Computed values

At the DFT-r2SCAN level, Sc2RuGa (space group No. 123) shows a DOS(EF) of 0.38 per eV per atom.
According to DFT-r2SCAN, LiFeP (space group No. 129) has an interband part of Im ε(ω) at a photon energy of 0.5 eV of 9.0, an interband part of Im ε(ω) at a photon energy of 0.75 eV of 8.2, an interband part of Im ε(ω) at a photon energy of 1 eV of 11, an interband part of Im ε(ω) at a photon energy of 1.25 eV of 17, an interband part of Im ε(ω) at a photon energy of 1.5 eV of 19 and an interband part of Im ε(ω) at a photon energy of 2 eV of 15.